r2SCAN+rVV10 gives the reaction Sn-O-H* + AlMe3 → Sn-O-AlMe2* + CH4 (next cycle's ligand exchange; following O-H* + SnCl4 → O-SnCl3* + HCl and then O-SnCl3* + H2O → O-SnCl2(OH)* + HCl and then O-SnCl2(OH)* + H2O → O-SnCl(OH)2* + HCl and then O-SnCl(OH)2* + H2O → O-Sn(OH)3* + HCl; the grafted Sn is bonded to one O and one OH of the surface) on α-cristobalite SiO2(101) with 4.9 single silanols per nm² (1.63 nm² cell) (remark: the starting surface has a lower form) an energy of the slab's highest occupied state with respect to vacuum after reaction and desorption of any gaseous byproduct of -6.04 eV, an E_LUMO of the reacted slab vs. vacuum (any gas-phase product removed) of -3.00 eV and a net change over the step in the simulation cell's out-of-plane dipole (positive outwards, initial surface to final surface, any gas-phase product removed) of -0.10 e Å.